r²SCAN+rVV10 gives an isolated Bi atom on F–Si(111) with one F bonded to every outermost Si atom (remark: an idealized termination) a distance to the closest F atom at the transition state for the easiest surface hop of 3.46 Å, an elevation above the unadsorbed surface's outermost atom at the activated state of the easiest hop of 2.84 Å, a Bader partial charge at the lowest-barrier hop's transition state of 0.09 e and an abs(μ_spin) on the adatom (Hirshfeld, easiest-hop saddle) of 2.85 μ_B.